Calculated properties

compound, system, theory, remark, common logarithm of an upper bound on the high-pressure-limit rate constant in s⁻¹ at 200 °C, common logarithm of an upper bound on the high-pressure-limit rate constant in s⁻¹ at 300 °C, common logarithm of an upper bound on the high-pressure-limit rate constant in s⁻¹ at 400 °C
gas-phase reaction MoCl → Mo + Cl, -, a collision-limit estimate on r2SCAN-D4//PBE0-D3(BJ), not checked against measurements, -26.2, -19.1, -14.1
gas-phase reaction Ni(triaz)2 → Ni(triaz) + triaz, "triaz: 1,3-diisopropyltriazenido", a collision-limit estimate on r2SCAN-D4//PBE0-D3(BJ), not checked against measurements; a ground state's spin is unsure; the program warned about an electronic state, -15.2, -8.7, -4.1